Calculated properties

Calculations on Cu2AlCrO4 (P-3m1) with r2SCAN+U yield a maximum integrated spin magnetization within an atomic sphere of 2.40 μB.

With DFT-r2SCAN, we obtain for CrRu2Ir5 (Fmm2) a maximum integrated spin magnetization within an atomic sphere of 2.43 μB.